crystal	system	method	remark	core-level S 2p binding-energy shift (relative to S on O's site at charge 0) [eV]	initial-state part of the S 2p shift (relative to S on O's site at charge 0) [eV]	final-state (screening) part of the S 2p shift (relative to S on O's site at charge 0) [eV]
monoclinic hafnium(IV) oxide	Ti_Hf-S_O complex, charge 0, on the O site with 4 Hf at 2.14 to 2.25 Å, atom: S with 1 Ti at 2.29 Å, 3 Hf at 2.48 to 2.49 Å and 6 O at 2.72 to 2.93 Å, part of the defect	r2SCAN ΔSCF	such values missed their lab check, which had only other elements	0.33	0.37	-0.04